Calculated properties

Calculations on Zr3TiC2Sn2 (P3m1) (+2.4% uniaxial strain along [11-20]) with r²SCAN yield a mean density of states in a window of roughly ±0.2 eV centred on EF of 0.409 states/eV per atom, a strain-induced change in total energy of 5.852 meV per atom and a uniaxial stress (tension positive) of 4.593 GPa.
Calculations on NiCuAl (Imma, no. 74) with LDA yield a mean density of states in a window of roughly ±0.2 eV centred on EF of 0.492 states/eV per atom.
With PBEsol+SOC, we obtain for Fe2Ga2Te5 (P-3m1, no. 164) (remark: not the ground state) a mean density of states in a window of roughly ±0.2 eV centred on EF of 1.209 states/eV per atom, a largest atomic spin magnetic moment of 2.859 μ_B and a maximum absolute m_orb over all atomic sites of 0.217 μ_B.
Calculations on rutile vanadium(IV) oxide (+1.5% shear strain between [110] and [001]) with mBEEF yield a mean density of states in a window of roughly ±0.2 eV centred on EF of 0.447 states/eV per atom, a DOS spin polarization near EF of 100 % and a largest atomic spin magnetic moment of 1.186 μ_B.
Calculations on YFeIn (C2/m, no. 12) with GGA-PBEsol yield a mean density of states in a window of roughly ±0.2 eV centred on EF of 0.752 states/eV per atom, a DOS spin polarization near EF of 23.86 %, a G_VRH of 43.21 GPa, a polycrystalline Young's modulus (Hill) of 110.8 GPa, a largest atomic spin magnetic moment of 0.601 μ_B and a νH of 0.282.
With GGA-PBEsol, we obtain for Mg3Au2Zn (Cmmm, no. 65) (-3% uniaxial strain along [010], other dimensions held) (remark: doubtful: the k-mesh, or the interpolation on it, may be too coarse) a mean density of states in a window of roughly ±0.2 eV centred on EF of 0.257 states/eV per atom.
With rMS-RPBEl, we obtain for A15 Cr3Ir (at 15 GPa) a mean density of states in a window of roughly ±0.2 eV centred on EF of 1.333 states/eV per atom.
Calculations on CaAuBi (P63mc) with MS-PBEl yield a mean density of states in a window of roughly ±0.2 eV centred on EF of 0.130 states/eV per atom.
With r2SCAN+rVV10+SOC, we obtain for TcCl6 (P-31m, no. 162) a mean density of states in a window of roughly ±0.2 eV centred on EF of 0.476 states/eV per atom, a largest atomic spin magnetic moment of 1.109 μ_B and a maximum absolute m_orb over all atomic sites of 0.060 μ_B.
With rVV10, we obtain for Sn3Si (I-42d, no. 122) (remark: doubtful: the k-mesh, or the interpolation on it, may be too coarse) a mean density of states in a window of roughly ±0.2 eV centred on EF of 0.525 states/eV per atom.
Calculations on LaGa6Al (P4/mmm, no. 123) with r²SCAN (remark: doubtful) yield a mean density of states in a window of roughly ±0.2 eV centred on EF of 0.357 states/eV per atom.
With r²SCAN, we obtain for CoNi5 (P4/mmm, no. 123) a mean density of states in a window of roughly ±0.2 eV centred on EF of 1.089 states/eV per atom, a DOS spin polarization near EF of -76.52 % and a largest atomic spin magnetic moment of 1.946 μ_B.
With TM, we obtain for CoPdO3 (R3c) a mean density of states in a window of roughly ±0.2 eV centred on EF of 0.658 states/eV per atom.
With GGA-PBEsol, we obtain for Ti2Mg5 (R-3m, no. 166) a mean density of states in a window of roughly ±0.2 eV centred on EF of 0.669 states/eV per atom.
Calculations on NiPt2Cu3 (Pmmm, no. 47) with OFR2 yield a mean density of states in a window of roughly ±0.2 eV centred on EF of 0.752 states/eV per atom, a DOS spin polarization near EF of -37.33 % and a largest atomic spin magnetic moment of 0.730 μ_B.
With r²SCAN, we obtain for BaZnIn (C2/m, no. 12) a mean density of states in a window of roughly ±0.2 eV centred on EF of 0.747 states/eV per atom.